Compound & Space group & Theory & Result \\
\hline
Lu(NO$_{3}$)(OH)$_{2}$ & #4 & r2SCAN+rVV10 & electrons per atom (filled shells, H 1s) 0.3; band centre from the valence band top (filled shells, H 1s) -5.21 eV; electrons per atom (filled shells, O 2p) 4.7; band centre from the valence band top (filled shells, O 2p) -2.73 eV \\
Ba2 K3 Te6 U1 & C2/m & r2SCAN+rVV10 & electron density of states mass 8.2 m_e; effective density of conduction states at 300 K 5.9e+20 per cm³; distance to the next conduction band of its spin 0.00 eV; hole mass 1.9 m_e; hole density of states mass 3.6 m_e; effective density of valence states at 300 K 1.7e+20 per cm³ \\
Cs3Sr2NpO6 & C2/m & r2SCAN+U & nearest neighbours (Np–O) 2.17 Å; nearest neighbours (Sr–O) 2.57 Å; nearest neighbours (Cs–O) 3.00 Å \\
GdMn$_{2}$Ge$_{2}$ & #139 & DFT-r2SCAN & volume 18.4 Å³ per atom \\